{"formula": "PbMn5Cl12", "sg": "C2/m", "xc": "r²SCAN+U+rVV10", "mean net atomic charge of Pb from Bader analysis [e]": 1.31, "mean net atomic charge of Mn from Bader analysis [e]": 1.45, "mean net atomic charge of Cl from Bader analysis [e]": -0.71}
{"formula": "Tl2SrTa2O7", "sg": "I4/mmm", "xc": "DFT-r2SCAN", "hole effective mass in the ab plane [m₀]": 1.0, "hole effective mass along the c axis [m₀]": 9.9}
{"formula": "ordered Zr0.5Ti0.5N", "sg": "P4/mmm", "xc": "DFT-r2SCAN", "R(450 nm) [%]": 23, "R(550 nm) [%]": 75, "R(633 nm) [%]": 89, "R(650 nm) [%]": 90}
{"formula": "C16H15N3S2", "sg": "P-1", "xc": "DFT-r2SCAN", "non-SOC r2SCAN band gap [eV]": 2.11}
{"formula": "Ra2La2Fe4O11", "sg": "Cmmm", "xc": "r²SCAN+U", "minimum Fe–O interatomic distance [angstrom]": 1.91, "minimum La–O interatomic distance [angstrom]": 2.60, "minimum Ra–O interatomic distance [angstrom]": 2.83}
{"formula": "Pd5PtAl6", "sg": "Immm", "xc": "DFT-r2SCAN", "interband imaginary permittivity ε″ at 0.5 eV": 27, "interband imaginary permittivity ε″ at 0.75 eV": 7.3, "interband imaginary permittivity ε″ at 1 eV": 3.6, "interband imaginary permittivity ε″ at 1.25 eV": 2.0, "interband imaginary permittivity ε″ at 1.5 eV": 1.2, "interband imaginary permittivity ε″ at 2 eV": 1.1}
{"formula": "CaGa2Te4", "sg": "I422", "xc": "r²SCAN+rVV10", "cell volume per atom [Å³/atom]": 30.9}
{"formula": "HoMo2SbO9", "sg": "C2/c", "xc": "DFT-r2SCAN", "Sb 5p electron count per atom (filled states)": 1.5, "Sb 5p-band center vs. VBM (occupied states) [eV]": -3.11, "O 2p electron count per atom (filled states)": 4.8, "O 2p-band center vs. VBM (occupied states) [eV]": -2.62}
{"formula": "CoTa8Se8", "sg": "Pnma", "xc": "DFT-r2SCAN", "cell volume per atom [Å³/atom]": 19.7}
{"formula": "Sr4Te3Se", "sg": "P2/c", "xc": "r²SCAN+rVV10", "stiffness matrix element C46 [GPa]": 10.9}
{"formula": "Ba3V(BO3)3", "sg": "R-3", "xc": "r²SCAN+U", "Curie–Weiss θ [K]": 5.8}
{"formula": "C5H5AuClNO", "sg": "P-1", "xc": "r²SCAN+SOC", "spin splitting ΔE_VB [meV]": 0.00, "spin-splitting parameter α of the valence band [eV Å]": 0.00, "spin splitting of the conduction band [meV]": 0.00, "linear spin-splitting coefficient of the conduction band [eV Å]": 0.00}